formula	system	method	remark	energy of mixing from InSe and InS as such sheets [meV/atom]
In$_2$SeS	free-standing 2D crystal	PBEsol	doubtful: the cell and its end members may not have kept one structure	1.881